[r²SCAN+rVV10] bare Ir(111), reaction HfCl4 → HfCl3* + Cl*, 1.02 nm² cell: Bader charge of the reacting Ir atom at the transition state = 0.06 e, Bader charge of the reacting Hf atom at the transition state = 2.24 e, Bader charge of the reacting Cl atom at the transition state = -0.42 e
[r²SCAN+rVV10] (110)-oriented IrO2 with a clean surface, etch step CHF3(g) → CHF (on 1 O) + 2 F (each on 1 Ir) (CHF3 breaking its C-F bond), cell area 1.20 nm² (remark: a structure isn't fully relaxed): Bader charge of the reacting Ir atom at the transition state = 1.89 e, Bader charge of the reacting O atom at the transition state = -0.88 e, Bader charge of the reacting C atom at the transition state = 1.64 e, Bader charge of the reacting F atom at the transition state = -0.63 e